Calculations on a neutral C vacancy (next to 1 Nb and 5 Ta) in monoclinic TiTa3Nb2C3 (Cm) (27-atom cell, from the pure elements) with LDA (remark: doubtful: it includes the strain energy of another functional's geometry) yield an energy of formation of 3.2 eV.